DFT results

| Compound | Case | Theory | Shortest bond from adsorbate O to surface Ir [Å] | O-C bond length within the adsorbate [Å] | C-H bond length within the adsorbate [Å] |
|---|---|---|---|---|---|
| HCOO adsorbed on Ir(111) precovered with 13.6 F per nm² | 1.03 nm² cell | rev-vdW-DF2 | 2.03 | 1.27 | 1.10 |